Calculated properties

| Crystal | Case | Theory | Remark | Result |
|---|---|---|---|---|
| silanol-terminated SiO₂ (α-cristobalite, (101) face) with 4.9 single ≡Si–OH sites per nm² | surface O atom (bonded to H and Si, and to Ti of the adsorbate; 0.1 Å above the adsorbate-free surface's top heavy atom; one of 2 alike) beside intact adsorbed TiF4, areal coverage of 0.61 per square nanometer | r2SCAN ΔSCF on r2SCAN+rVV10 geometries | its lab check passed, but had no case like this | O 1s BE (vs. E_vac of the adsorbate-free surface, one-point calibration to experiment) 539.49 eV; EB(O 1s) − EB(substrate O 1s) 1.51 eV; initial-state part of BE(O 1s) − BE(substrate O 1s) 1.01 eV; final-state contribution to the O 1s core-level shift relative to the substrate peak 0.50 eV |
| hydroxylated monoclinic HfO₂ (1̄11) facet with 2.3 terminal OH and 2.3 μ-OH groups per nm² | surface O atom (bonded to 2 H and Hf; accepting an H bond from O, donating an H bond to Se; 0.2 Å above the adsorbate-free surface's top heavy atom) beside reacted H2Se (split into HSe (on Hf) and H (on O)), areal coverage of 0.76 per square nanometer | HSE06 ΔSCF on r2SCAN+rVV10 geometries | its lab check passed, but had no case like this; other products may be lower | O 1s BE (vs. E_vac of the adsorbate-free surface, one-point calibration to experiment) 538.64 eV; EB(O 1s) − EB(substrate O 1s) 3.44 eV |